With DFT (PBEsol), we obtain for alpha-SrSiO3 (space group C2/c) (+0.8% biaxial strain in the (100) plane) a lowest optical phonon at the zone centre (negative if imaginary) of 83.60 cm⁻¹.
Calculations on Ba3SrTa2O9 (barium strontium tantalum oxide) (space group P-3m1, #164) (-1.2% biaxial strain in the (10-10) plane) with hybrid DFT (HSE06) (remark: without LO-TO splitting) yield a top optical phonon of 859 cm-1.
With vdW-DF-C09, we obtain for LaSc3O6 (lanthanum scandium oxide) (space group R3, #146) a calculated band gap of 4.27 eV.
With r2SCAN0, we obtain for ordered In0.5Ga0.5As0.25P0.75 (space group R3m, #160) (at 1 GPa) a calculated band gap of 1.63 eV.
With rev-vdW-DF2, we obtain for ordered Sr0.5Ca0.5I2 (space group P2/m, #10) a volume of 43.0 Å³/atom.
Calculations on NbW2C2N (space group Amm2) with DFT (PBEsol) yield an elastic Debye temperature of 673.3 K.
With MS1, we obtain for ordered Ti0.5Zr0.5Zn (space group P4/mmm, #123) a volume of 16.7 Å³/atom.
Calculations on ordered PbSi0.25Ge0.75 (space group P3m1, #156) (-1.5% biaxial strain in the (10-10) plane) with AM05 yield a calculated band gap of 0.00 eV.